When HfSiO4 (P-3m1) is calculated with DFT (PBE) (remark: doubtful), the calculated energy gap is 3.82 eV. Experiment gives HfSiO4 (amorphous) a band gap of 6.0 eV.